Computed values

According to HSE06 on r2SCAN geometries, an In atom (bonded to 5 O; 3.92 Å from the defect) at an O vacancy holding one H (charge +1; as H on metal; the missing O was bonded to 2 In, 1 Ga and 1 Zn; nearest metals In at 2.1 Å, Zn at 2.2 Å, Ga at 2.2 Å, In at 2.8 Å and Ga at 3.3 Å) in a-InGaZnO4 model prepared by cooling at 3 K/ps (remark: such values missed their lab check, which had only other elements; a learned potential made the glass; includes a lasting rearrangement of the glass) has an indium-115 quadrupolar coupling C_Q of 151 MHz.